{"formula": "CaMoO4(112) with a Hf(0001) overlayer", "xc": "r²SCAN+rVV10 with HSE06 band edges", "remark": "the interface didn't stay intact", "n-type SBH [eV]": 0.49}